First-principles data

1. Mg₃Y₃IrCuZn (space group P3), neutral carbon interstitial, 27-atom cell: BEEF-vdW DOS within ~0.4 eV of E_F 0.708 states/eV per atom
2. Y₆C₂N (space group C2/m): PET-MAD-S 1.6 (machine-learned potential) formation energy from the elements -0.75 eV per atom
3. kutnahorite (CaMnC₂O₆), substitutional iron impurity at the manganese site, 1 in 4: r2SCAN (remark: doubtful: two programs disagree under PBEsol) substitution energy 1.90 eV
4. In₄GaAlP₆ (space group P3m1): r2SCAN lattice constant a 4.072 Å, cell parameter along the c axis 20.00 Å
5. K₂VBr₆ (space group Fm-3m): LDA DOS within ~0.4 eV of E_F 0.449 states/eV per atom, spin polarization P close to the Fermi level 93.64 %, maximum local spin moment 1.029 μB
6. Ga₂AlAsTe₃(010) (space group Cm), 8.2 Å film: HSE03 computed min. direct gap 1.741 eV
7. Fe₆CoNi₅Pt₂ (space group Amm2): EAM (force field) Debye temperature from elastic constants 340.1 K
8. La₄AlGa₃O₁₂ (space group P-1): HISS (remark: doubtful) hole effective mass m_h* harmonically averaged over directions 1.181 m0